DFT results

HSE12+SOC predicts that Sr2Au2Zn3Si3 (space group C2) (remark: doubtful: the cell and its end members may not have kept one structure) has an energy of mixing from SrAuZn3 and SrAuSi3 in the I4mm structure of 25.48 meV/atom.
DFT (LDA) gives Sr2Au2ZnSi5 (space group Amm2) (remark: doubtful) an energy of mixing from SrAuZn3 and SrAuSi3 in the I4mm structure of 19.91 meV/atom.